ScCaS₂ in R3̄m by r2SCAN -> (ρλ)_ab 13.75 10⁻¹⁶ Ω m², c-axis resistivity–mean free path product 22.92 10⁻¹⁶ Ω m²
MgGaIrCa in R3m by r2SCAN -> (ρλ)_ab 11.44 10⁻¹⁶ Ω m², c-axis resistivity–mean free path product 30.36 10⁻¹⁶ Ω m²